Task: estimate the DFT-PBEsol result for Sc2Ti2O7 (C2/m).
Answer: lattice constant a 6.340 Å, lattice constant b 8.863 Å, lattice constant c 5.166 Å, density 3.460 g/cm³, mean distance to the nearest neighbour 1.872 Å and β of the conventional cell 100.2 °